We ran LDA on orthorhombic Al₄N₃P (Pmm2, no. 25) and found that its density of states N(E) averaged over approximately E_F ± 0.2 eV is 0.092 states/eV per atom.
When WRu2Ni (P4/mmm) is calculated with r2SCAN-L, the density of states N(E) averaged over approximately E_F ± 0.4 eV is 0.711 states/eV per atom.
Experiment gives NaCO3 (phase not stated) a refractive index of 1.458 (single crystal, middle principal value, immersion). We ran GGA-PBEsol on rhombohedral NaCO₃ (R-3c, no. 167) and found that its optical reflectivity at a wavelength of 589 nm is 26.30 %, its n at 589 nm is 1.571, its 589 nm extinction coefficient is 1.385, its n at 193 nm is 1.705 and its 193 nm extinction coefficient is 0.012.
When tetragonal WCo₃Al₂ (P4/mmm, no. 123) is calculated with GGA-PBEsol, the calculated E_gap is 0.00 eV.
When cubic RhAsSe (P2₁3, no. 198) is calculated with TM, the calculated minimum vertical band gap is 1.405 eV.
When orthorhombic RbHS (Cmcm, no. 63) (at 1.5 GPa) is calculated with GGA-PBEsol (remark: without LO-TO splitting), the ω_max(Γ) is 2524 cm⁻¹.
We ran r²SCAN on CaPdO3 (R-3) (remark: without LO-TO splitting) and found that its ω_max(Γ) is 646 cm⁻¹.
We ran r²SCAN on Hg4SnSe5 (I4/mmm) and found that its average volume per atom is 24.2 Å³ per atom.
When trigonal MgCd₂Te₃ (P-3m1, no. 164) is calculated with GGA-PBEsol, the minimum optical phonon frequency ω_min at the Γ point (imaginary modes negative) is 15.50 cm⁻¹.
When monoclinic Pb₂Ge₃C (Cm, no. 8) is calculated with MACE-MPA-0 (machine-learned potential) (remark: without LO-TO splitting), the ω_max(Γ) is 504 cm⁻¹.
When monoclinic Sr₃CoO₆ (C2/m, no. 12) is calculated with PBEsol+SOC, the total magnetic moment per atom is 0.30 μB/atom.
When Ti3Sn (Pm-3m) (-0.8% biaxial strain in the (001) plane) is calculated with r²SCAN, the average volume per atom is 17.9 Å³ per atom.
When trigonal Mn₂RuC₆P₆ (P-31m, no. 162) is calculated with GGA-PBEsol (remark: not the ground state), the total magnetic moment per atom is 0.66 μB/atom.
We ran WC on Hf2ZrTiN4 (P3m1) and found that its density of states N(E) averaged over approximately E_F ± 0.2 eV is 0.290 states/eV per atom.
When monoclinic CuI (C2/m, no. 12) is calculated with PET-OMAD-S+D3(BJ) (machine-learned potential), the minimum optical phonon frequency ω_min at the Γ point (imaginary modes negative) is -63.01 cm⁻¹.
We ran r2SCAN+D3(BJ) on monoclinic AlSBr (C2/m, no. 12) (on the lattice of AlSCl) and found that its calculated minimum vertical band gap is 3.721 eV.